Computed values

When a Sn<sub>Hf</sub> center (next to 1 C and 4 N) in Hf<sub>8</sub>C<sub>3</sub>N<sub>4</sub> (C2/m) (1-in-16 replacement) is calculated with rMS-RPBEl (remark: doubtful: it includes the strain energy of another functional's geometry), the substitution energy is 5.07 eV.